First-principles data

formula	symmetry	case	theory	remark	configurational energy (R3m ordering taken as zero) [meV atom⁻¹]
rhombohedral Mg4Zn3O7	#166	R-3m site ordering, fraction of unlike pairs = 29%	vdW-DF2	doubtful: it includes the strain energy of another functional's geometry	-0.072